First-principles data

Compound	Case	Functional	Formation energy E_f [eV]
δ-HfN	C_i^{0} defect, 32-atom cell, Hf-rich	PET-OMat-S (machine-learned potential)	4.2